Simulation summary

HSE06 run on SrGeF6 (space group Fm-3m), (001) surface, 12.6 Å film finished: ionization energy = 10.43 eV